DFT results

We ran r²SCAN+D3(BJ)-ATM on NbW3S4Te4 in R3m (remark: doubtful: it includes the strain energy of another functional's geometry) and found that its ΔH_mix relative to WSTe (R3m) and NbSTe (R3m) is -2.758 meV atom⁻¹.